{"compound": "Fe2CoNi3", "space_group": "P2/m", "system": "on the lattice of Fe2CoPt3", "method": "PBEsol+SOC", "magnetic moment per atom [μ_B/atom]": 1.64}
{"compound": "MnHg3Se4", "space_group": "P-42m, #111", "method": "HISS", "magnetic moment per atom [μ_B/atom]": 0.00}
{"compound": "Cs2V2Br5Cl", "space_group": "Amm2, #38", "method": "vdW-DF2", "remark": "not the ground state", "magnetic moment per atom [μ_B/atom]": 0.60}
{"compound": "C15 NdIr2", "method": "MS-B86bl", "magnetic moment per atom [μ_B/atom]": 1.00, "measured": "saturation moment per atom = 0.533 μB (MgCu2 type, 0 K)"}